{"compound": "F_S + V_S (same atomic plane) in a free-standing 2H-WS₂ ML", "method": "dielectric-dependent range-separated hybrid r2SCAN", "most stable charge with Fermi level in mid gap [e]": 0.00, "highest stable charge [e]": 1, "lowest stable charge [e]": -1}
{"compound": "CH_Se in free-standing monolayer 1T-ZrSe₂", "method": "HSE06", "most stable charge with Fermi level in mid gap [e]": -1, "highest stable charge [e]": 1, "lowest stable charge [e]": -1}
{"compound": "freestanding 1T-HfS₂ monolayer with one Li adatom", "method": "rev-vdW-DF2", "most stable charge with Fermi level in mid gap [e]": 1}
{"compound": "Ga adatom on free-standing monolayer 2H-MoTe₂", "method": "dielectric-dependent range-separated hybrid r2SCAN", "remark": "a charge is only barely stable", "most stable charge with Fermi level in mid gap [e]": 1, "highest stable charge [e]": 1, "lowest stable charge [e]": -1}
{"compound": "Mo_i (within the layer) in free-standing single-layer MoSi₂N₄", "method": "rev-vdW-DF2", "most stable charge with Fermi level in mid gap [e]": 0.00}